DFT results

At the r2SCAN molecular dynamics level, the recoil ejection of TiCl2 from the surface of initially bare TiN(100), then modified (N replaced by 3 Cl: 2.8 per nm²) (kick along the outward normal to the group TiCl2 as a whole with ligands that it shared with its neighbours, which has 3 Ti-N and 5 Cl-Ti bonds to the surface and whose Ti lies 2.69 Å below the highest atom, 0.71 nm² cell at 0 K) (remark: not checked against measurements; it passes close to another atom; a weaker kick sends it skimming sideways, and might free it in the end; the threshold for a recoil of one of its atoms alone could be quite different) shows a minimum recoil energy for ejection of 10.9 eV and a ratio of the threshold recoil energy Tth to the fixed-atom removal energy E_rem of 1.20.
According to r2SCAN molecular dynamics, the recoil ejection of SiH from the surface of Si0.5Ge0.5(100)-2×1:H (one per dimer atom) + O (1.6 per nm²) (kick away from the surface along its normal, on SiH as a whole, 2 Si-Ge and 1 Si-O anchoring bonds, Si 1.36 Å below the topmost atom, 1.22 nm² cell, 0 K) (remark: not checked against measurements; a weaker kick sends it skimming sideways, and might free it in the end) has a minimum recoil energy for ejection of 11.2 eV and a ratio of the threshold recoil energy Tth to the fixed-atom removal energy E_rem of 1.37.
According to r2SCAN molecular dynamics, the recoil ejection of OH from the surface of hydroxylated α-Al2O3(0001), with 5.1 terminal OH and 5.1 bridging OH per nm² (kick along the outward normal to the group OH as a whole, which has 1 O-Al bond to the surface and whose O lies 0.61 Å below the highest atom, 1.37 nm² cell at 0 K) (remark: not checked against measurements; the threshold for a recoil of one of its atoms alone could be quite different) has a minimum recoil energy for ejection of 6.72 eV and a ratio of the threshold recoil energy Tth to the fixed-atom removal energy E_rem of 1.13.